Computed values

## RhMnTiGe (space group #216), +1.6% biaxial strain parallel to (001)
DFT (PBEsol) results
strain energy: 7.700 meV atom⁻¹
average in-plane stress (tensile positive): 6.188 GPa

## Sn$_{2}$RbCsO$_{3}$ (space group #166), -1.6% biaxial strain parallel to (10$\bar{1}$0)
DFT-LDA results
strain energy: 2.533 meV atom⁻¹
average in-plane stress (tensile positive): -1.114 GPa

## TaP (space group I41md), +0.8% biaxial strain in the (001) plane
DFT (PBEsol) results
strain energy: 2.604 meV atom⁻¹
average in-plane stress (tensile positive): 3.350 GPa

## ordered Mg$_{0.4}$Cd$_{0.4}$Hg$_{0.2}$Te (space group #160), -3.6% biaxial (0001) strain at constant perpendicular cell length
DFT (PBEsol) results
strain energy: 27.25 meV atom⁻¹
average in-plane stress (tensile positive): -3.844 GPa

## La$_{4}$Se$_{3}$SCl$_{4}$ (space group #6), +2.4% biaxial strain parallel to (001)
PET-OMat-S (machine-learned potential) results
strain energy: 8.361 meV atom⁻¹
average in-plane stress (tensile positive): 2.122 GPa

## ordered In$_{0.25}$Ga$_{0.25}$Al$_{0.5}$P (space group #38), -0.5% biaxial strain parallel to (001)
DFT (PBEsol) results
strain energy: 0.445 meV atom⁻¹
average in-plane stress (tensile positive): -0.601 GPa

## KNaPb2Br6 (space group R3), +1.6% uniaxial strain along [1-100]
BEEF-vdW results
strain energy: 0.432 meV atom⁻¹
uniaxial tensile stress (negative in compression): 0.194 GPa

## wurtzite ZnO (space group #186), -0.5% [1$\bar{1}$00] uniaxial strain
PET-OMAD-S+D3(BJ) (machine-learned potential) results
strain energy: 0.101 meV atom⁻¹
uniaxial tensile stress (negative in compression): -0.538 GPa

## ordered AlP$_{0.5}$Sb$_{0.5}$ (space group #160), +2.25% [0001] uniaxial strain
DFT (PBEsol) results
strain energy: 4.450 meV atom⁻¹
uniaxial tensile stress (negative in compression): 2.590 GPa

## Al$_{4}$GeO$_{8}$ (space group #12), -2% [100] uniaxial strain
DFT (PBEsol) results
strain energy: 1.916 meV atom⁻¹
uniaxial tensile stress (negative in compression): -3.018 GPa

## AlBAs$_{2}$ (space group #160), +2% biaxial strain parallel to (0001)
DFT-LDA results
strain energy: 8.357 meV atom⁻¹
average in-plane stress (tensile positive): 3.677 GPa

## SnAl$_{2}$ZnO$_{6}$ (space group #164), +1.6% biaxial strain parallel to (0001)
rev-vdW-DF2 results
strain energy: 5.092 meV atom⁻¹
average in-plane stress (tensile positive): 4.280 GPa

## WCaO$_{4}$ (space group #88), sheared by +1.5% between the [001] and [110] axes
DFT (PBEsol) results
strain energy: 0.263 meV atom⁻¹
τ: 0.440 GPa

## Cd$_{3}$PBrI$_{2}$ (space group #6), -1.5% [010] uniaxial strain
DFT (PBEsol) results
strain energy: 0.854 meV atom⁻¹
uniaxial tensile stress (negative in compression): -0.531 GPa

## zincblende CdTe (space group #216), sheared by +0.75% between the [110] and [001] axes
DFT (PBEsol) results
strain energy: 0.119 meV atom⁻¹
τ: 0.148 GPa

## Ta$_{2}$O$_{5}$ (space group #59), +3% [010] uniaxial strain
PET-OMAD-S (machine-learned potential) results
remark: doubtful
strain energy: 9.226 meV atom⁻¹
uniaxial tensile stress (negative in compression): 7.095 GPa

## AuAg$_{2}$Na$_{3}$F$_{6}$ (space group #12), -1.6% biaxial strain parallel to (001)
rev-vdW-DF2 results
strain energy: 1.759 meV atom⁻¹
average in-plane stress (tensile positive): -0.858 GPa

## rocksalt PbSe, -3.6% [111] uniaxial strain
rSCAN results
strain energy: 5.783 meV atom⁻¹
uniaxial tensile stress (negative in compression): -1.676 GPa

## CdBaOSe (space group #186), -0.75% biaxial strain parallel to (0001)
SevenNet-0 (machine-learned potential) results
strain energy: 0.706 meV atom⁻¹
average in-plane stress (tensile positive): -0.570 GPa

## PtS$_{2}$ (space group #186), +0.8% biaxial strain parallel to (0001)
PET-OMAD-S+D3(BJ) (machine-learned potential) results
remark: doubtful: it relaxed to a cell whose proportions differ from the given one's by over 8%
strain energy: 1.395 meV atom⁻¹
average in-plane stress (tensile positive): 1.608 GPa

## ordered InP$_{0.5}$As$_{0.25}$Sb$_{0.25}$ (space group #156), -2% biaxial strain parallel to (0001)
GFN1-xTB (tight binding) results
strain energy: 6.915 meV atom⁻¹
average in-plane stress (tensile positive): -1.864 GPa

## ordered K$_{0.5}$Rb$_{1.5}$PtH$_{2}$ (space group #115), -0.8% [100] uniaxial strain
DFT (r2SCAN) results
strain energy: 0.146 meV atom⁻¹
uniaxial tensile stress (negative in compression): -0.225 GPa

## GaPt$_{2}$CaSr (space group #44), -1.5% biaxial (010) strain at constant perpendicular cell length
SevenNet-0 (machine-learned potential) results
strain energy: 5.156 meV atom⁻¹
average in-plane stress (tensile positive): -2.492 GPa

## Rb2CdF2I2 (space group I4/mmm), -1.5% biaxial strain in the (001) plane, other dimensions held
DFT (r2SCAN) results
strain energy: 2.925 meV atom⁻¹
average in-plane stress (tensile positive): -1.129 GPa

## TlGaMgSe$_{2}$Te$_{2}$ (space group #5), sheared by +3% between the [001] and [010] axes
DFT (r2SCAN) results
strain energy: 1.680 meV atom⁻¹
τ: 0.579 GPa

## MgHgZn2S4 (space group R3m), -1.2% biaxial strain in the (0001) plane
r²SCAN+D4 results
strain energy: 2.334 meV atom⁻¹
average in-plane stress (tensile positive): -1.459 GPa

## AlY$_{2}$N$_{3}$ (space group #71), +2.4% biaxial strain parallel to (010)
DFT-LDA results
strain energy: 17.23 meV atom⁻¹
average in-plane stress (tensile positive): 8.669 GPa

## Li2CdI4 (space group P-42m), +2.4% biaxial strain in the (001) plane, other dimensions held
DFT (r2SCAN) results
strain energy: 3.036 meV atom⁻¹
average in-plane stress (tensile positive): 0.509 GPa

## AuTa$_{4}$ (space group #69), -2% biaxial strain parallel to (010)
PET-OMAD-S (machine-learned potential) results
strain energy: 9.758 meV atom⁻¹
average in-plane stress (tensile positive): -4.670 GPa

## GaAl3Sb3As (space group Pmm2), +0.75% biaxial strain in the (100) plane
DFT (PBEsol) results
strain energy: 1.128 meV atom⁻¹
average in-plane stress (tensile positive): 0.874 GPa

## BeMgGe$_{2}$P$_{4}$ (space group #82), -3.6% biaxial (001) strain at constant perpendicular cell length
DFT (r2SCAN) results
strain energy: 30.87 meV atom⁻¹
average in-plane stress (tensile positive): -7.522 GPa

## ZnCo$_{2}$Nb (space group #225), +1.2% biaxial strain parallel to (001)
DFT-LDA results
remark: doubtful
strain energy: -0.134 meV atom⁻¹
average in-plane stress (tensile positive): 0.392 GPa